First-principles data

According to HSE06 on r2SCAN geometries, a Ga atom (neighbours O at 1.89, 1.93, 1.99, 2.03, 2.05 and 2.11 Å; nearest metal Ga at 2.86 Å; 4.51 Å from the defect) at an O vacancy (charge +1; the missing O was bonded to 2 Ga and 1 Zn; nearest metals Ga at 1.7 Å, Ga at 1.8 Å, Zn at 2.0 Å, In at 3.7 Å and Zn at 3.8 Å) in amorphous InGaZnO4 (remark: a learned potential made the glass; this form is never the stable one in HSE06) has a spin-up minus spin-down s-electron count in the atomic PAW sphere of 0.002 electrons, a p-orbital spin population in the atom's PAW sphere of 0.001 electrons and a d spin density integrated over the atom's PAW sphere of 0.001 electrons.